formula, case, functional, remark, result
interstitial F in amorphous In-Ga-Zn-O with an In:Ga:Zn atomic ratio of 1:4:1, "charge -1, as a fluoride ion, with F bonded to Zn at 2.06 Å, Zn at 2.14 Å, In at 2.20 Å", r²SCAN, a learned potential made the glass, "highest harmonic wavenumber of the defect's atoms, with the host held 382 cm-1; Bader charge of that F -0.79 e"
substitutional fluorine impurity (F_O) in amorphous In2O3, "charge +1, as a fluoride ion, with F bonded to In at 2.13 Å, In at 2.14 Å, In at 2.28 Å", r²SCAN, a learned potential made the glass, "highest harmonic wavenumber of the defect's atoms, with the host held 463 cm-1; Bader charge of that F -0.80 e"
substitutional chlorine impurity (Cl_O) in an amorphous oxide of In and Ga in the atomic ratio 1:2, "charge +1, as a chloride ion, with Cl bonded to Ga at 2.22 Å, In at 2.57 Å, Ga at 2.67 Å, In at 2.99 Å", r²SCAN, a learned potential made the glass, "highest harmonic wavenumber of the defect's atoms, with the host held 318 cm-1; Bader charge of that Cl -0.61 e"
O_i in a-In-Ga-O (In:Ga = 2:1), "charge -2, as an oxide ion, with O bonded to Ga at 2.00 Å, In at 2.17 Å, In at 2.19 Å, In at 2.45 Å", r²SCAN, a learned potential made the glass, "highest harmonic wavenumber of the defect's atoms, with the host held 514 cm-1; Bader charge of that O -1.35 e"
substitutional fluorine impurity (F_O) in amorphous InGaZnO4, "charge +1, as a fluoride ion, with F bonded to Ga at 1.87 Å, Zn at 2.02 Å", r²SCAN, a learned potential made the glass, "highest harmonic wavenumber of the defect's atoms, with the host held 444 cm-1; Bader charge of that F -0.77 e"
one added water molecule (whole or as two hydroxyls) in amorphous In-Ga oxide (In:Ga = 3:1), "charge 0, as two hydroxyls, with O bonded to Ga at 1.95 Å, In at 2.14 Å, In at 2.30 Å, and O bonded to Ga at 1.88 Å, In at 2.24 Å", r²SCAN, a learned potential made the glass, "highest harmonic wavenumber of the defect's atoms, with the host held 3164 cm-1; mean Bader charge of that O -1.31 e"
interstitial O in amorphous Ga-Zn oxide (Ga:Zn = 1:2), "charge -2, as an oxide ion, with O bonded to Ga at 1.87 Å, Zn at 1.95 Å, Zn at 2.03 Å", r²SCAN, a learned potential made the glass, "highest harmonic wavenumber of the defect's atoms, with the host held 592 cm-1; Bader charge of that O -1.31 e"
interstitial O in amorphous In-Ga-Zn-O with an In:Ga:Zn atomic ratio of 2:1:1, "charge -2, as an oxide ion, with O bonded to Ga at 1.87 Å, Zn at 1.98 Å, Zn at 2.00 Å, In at 2.19 Å", r²SCAN, a learned potential made the glass, "highest harmonic wavenumber of the defect's atoms, with the host held 591 cm-1; Bader charge of that O -1.30 e"
substitutional fluorine impurity (F_O) in amorphous Ga2O3, "charge -1, as a fluoride ion, with two electrons trapped near it, with F bonded to Ga at 1.96 Å, Ga at 2.05 Å", r²SCAN, a learned potential made the glass, "highest harmonic wavenumber of the defect's atoms, with the host held 364 cm-1; Bader charge of that F -0.80 e"
O-site F dopant in amorphous InGaZnO (In/Ga/Zn = 2/1/2), "charge -1, as a fluoride ion, with two electrons trapped near it, with F bonded to Ga at 1.91 Å, Ga at 2.21 Å, In at 2.32 Å", r²SCAN, a learned potential made the glass; in a larger cell the conduction band may take its electrons, "highest harmonic wavenumber of the defect's atoms, with the host held 429 cm-1; Bader charge of that F -0.81 e"
O-site F dopant in amorphous InGaZnO (In/Ga/Zn = 3/2/1), "charge -1, as a fluoride ion, with two electrons trapped near it, with F bonded to Ga at 2.03 Å, In at 2.27 Å, In at 2.45 Å", r²SCAN, a learned potential made the glass, "highest harmonic wavenumber of the defect's atoms, with the host held 318 cm-1; Bader charge of that F -0.81 e"
interstitial Cl in amorphous In-Ga-Zn-O with an In:Ga:Zn atomic ratio of 1:2:1, "charge -1, as a chloride ion, with Cl bonded to Zn at 2.30 Å, In at 2.94 Å", r²SCAN, a learned potential made the glass, "highest harmonic wavenumber of the defect's atoms, with the host held 294 cm-1; Bader charge of that Cl -0.70 e"
substitutional fluorine impurity (F_O) in an amorphous oxide of In and Ga in the atomic ratio 1:5, "charge +1, as a fluoride ion, with F bonded to Ga at 1.93 Å, Ga at 2.08 Å, Ga at 2.11 Å", r²SCAN, a learned potential made the glass, "highest harmonic wavenumber of the defect's atoms, with the host held 472 cm-1; Bader charge of that F -0.79 e"
N on O's site in amorphous Ga-Zn oxide (Ga:Zn = 1:1), "charge -1, as a nitride ion, with N bonded to Zn at 1.79 Å, Ga at 1.83 Å, Ga at 1.86 Å", r²SCAN, a learned potential made the glass, "highest harmonic wavenumber of the defect's atoms, with the host held 801 cm-1; Bader charge of that N -1.54 e"
F on O's site in amorphous Ga-Zn oxide (Ga:Zn = 5:1), "charge -1, as a fluoride ion, with two electrons trapped near it, with F bonded to Ga at 1.90 Å, Ga at 2.12 Å", r²SCAN, a learned potential made the glass, "highest harmonic wavenumber of the defect's atoms, with the host held 403 cm-1; Bader charge of that F -0.79 e"
O-site F dopant in amorphous InGaZnO (In/Ga/Zn = 1/3/6), "charge -1, as a fluoride ion, with two electrons trapped near it, with F bonded to Zn at 1.97 Å, Ga at 2.13 Å, Ga at 2.19 Å", r²SCAN, a learned potential made the glass; in a larger cell the conduction band may take its electrons; a lower form of another sort isn't counted, "highest harmonic wavenumber of the defect's atoms, with the host held 412 cm-1; Bader charge of that F -0.81 e"
O-site Cl dopant in amorphous InGaZnO (In/Ga/Zn = 3/1/1), "charge -1, as a chloride ion, with two electrons trapped near it, with Cl bonded to Zn at 2.45 Å, Ga at 2.46 Å, In at 2.55 Å", r²SCAN, "a learned potential made the glass; the ion has left its site, so it's more like an interstitial near a neutral vacancy; in a larger cell the conduction band may take its electrons", "highest harmonic wavenumber of the defect's atoms, with the host held 257 cm-1; Bader charge of that Cl -0.63 e"
interstitial F in amorphous In-Ga-Zn oxide (In:Ga:Zn = 2:1:3), "charge -1, as a fluoride ion, with F bonded to Zn at 2.06 Å, In at 2.19 Å, Zn at 2.44 Å, In at 2.54 Å", r²SCAN, a learned potential made the glass, "highest harmonic wavenumber of the defect's atoms, with the host held 364 cm-1; Bader charge of that F -0.81 e"
interstitial Cl in amorphous In-Ga-Zn-O with an In:Ga:Zn atomic ratio of 5:1:3, "charge -1, as a chloride ion, with Cl bonded to In at 2.71 Å, In at 2.76 Å, In at 2.85 Å", r²SCAN, a learned potential made the glass, "highest harmonic wavenumber of the defect's atoms, with the host held 238 cm-1; Bader charge of that Cl -0.71 e"
substitutional fluorine impurity (F_O) in an amorphous oxide of In and Ga in the atomic ratio 1:1, "charge +1, as a fluoride ion, with F bonded to Ga at 1.94 Å, In at 2.28 Å, In at 2.30 Å", r²SCAN, a learned potential made the glass, "highest harmonic wavenumber of the defect's atoms, with the host held 398 cm-1; Bader charge of that F -0.79 e"
interstitial O in amorphous In-Ga-Zn-O with an In:Ga:Zn atomic ratio of 1:1:4, "charge -2, as an oxide ion, with O bonded to Zn at 2.02 Å, Zn at 2.10 Å, In at 2.16 Å, Zn at 2.25 Å", r²SCAN, a learned potential made the glass, "highest harmonic wavenumber of the defect's atoms, with the host held 531 cm-1; Bader charge of that O -1.31 e"
F_i in a-In-Zn-O (In:Zn = 1:1), "charge -1, as a fluoride ion, with F bonded to Zn at 2.00 Å, Zn at 2.11 Å, Zn at 2.27 Å", r²SCAN, a learned potential made the glass, "highest harmonic wavenumber of the defect's atoms, with the host held 416 cm-1; Bader charge of that F -0.81 e"
one extra H2O molecule (intact or dissociated into two OH groups) in amorphous In-Ga-Zn-O (In:Ga:Zn = 2:3:1), "charge 0, as two hydroxyls, with O bonded to Ga at 1.85 Å, Ga at 2.09 Å, and O bonded to Ga at 1.91 Å, Zn at 2.09 Å", r²SCAN, a learned potential made the glass, "highest harmonic wavenumber of the defect's atoms, with the host held 3696 cm-1; mean Bader charge of that O -1.28 e"
O-site N dopant in amorphous InGaZnO (In/Ga/Zn = 10/1/1), "charge -1, as a nitride ion, with N bonded to In at 2.05 Å, In at 2.09 Å, In at 2.12 Å", r²SCAN, a learned potential made the glass; in a larger cell the conduction band may take its electrons, "highest harmonic wavenumber of the defect's atoms, with the host held 674 cm-1; Bader charge of that N -1.46 e"
interstitial F in amorphous In-Ga-Zn-O with an In:Ga:Zn atomic ratio of 5:1:6, "charge -1, as a fluoride ion, with F bonded to Zn at 2.06 Å, Zn at 2.10 Å", r²SCAN, a learned potential made the glass, "highest harmonic wavenumber of the defect's atoms, with the host held 326 cm-1; Bader charge of that F -0.81 e"
O_i in a-In-Zn-O (In:Zn = 1:2), "charge -2, as an oxide ion, with O bonded to Zn at 2.03 Å, In at 2.15 Å, In at 2.18 Å, In at 2.29 Å", r²SCAN, a learned potential made the glass, "highest harmonic wavenumber of the defect's atoms, with the host held 511 cm-1; Bader charge of that O -1.31 e"
O-site Cl dopant in amorphous InGaZnO (In/Ga/Zn = 4/2/3), "charge +1, as a chloride ion, with Cl bonded to In at 2.48 Å, In at 2.67 Å, In at 2.75 Å", r²SCAN, a learned potential made the glass, "highest harmonic wavenumber of the defect's atoms, with the host held 281 cm-1; Bader charge of that Cl -0.66 e"
substitutional fluorine impurity (F_O) in an amorphous oxide of In and Zn in the atomic ratio 2:1, "charge +1, as a fluoride ion, with F bonded to In at 2.19 Å, In at 2.30 Å, In at 2.33 Å", r²SCAN, a learned potential made the glass, "highest harmonic wavenumber of the defect's atoms, with the host held 361 cm-1; Bader charge of that F -0.80 e"
O-site N dopant in amorphous InGaZnO (In/Ga/Zn = 2/2/1), "charge -1, as a nitride ion, with N bonded to Ga at 1.94 Å, In at 2.12 Å, In at 2.13 Å, In at 2.30 Å", r²SCAN, a learned potential made the glass, "highest harmonic wavenumber of the defect's atoms, with the host held 624 cm-1; Bader charge of that N -1.53 e"